First-principles data

the gas-phase ligand exchange SiH2I2 + AlH3 → SiH3I + AlH2I was studied in transition-state theory with Eckart tunneling on CCSD(T)//ωB97X-D3(BJ) (remark: not checked against measurements; overstated, as the saddle lies below the reactants; its basis overbinds saddles with such heavy atoms, so the barrier is probably too low), where its log10 of the high-pressure-limit rate constant (cm³ molecule⁻¹ s⁻¹) at 100 °C equals -14.3, its log10 of the high-pressure-limit rate constant (cm³ molecule⁻¹ s⁻¹) at 200 °C equals -14.1, its log10 of the high-pressure-limit rate constant (cm³ molecule⁻¹ s⁻¹) at 300 °C equals -14.0 and its log10 of the high-pressure-limit rate constant (cm³ molecule⁻¹ s⁻¹) at 400 °C equals -13.9.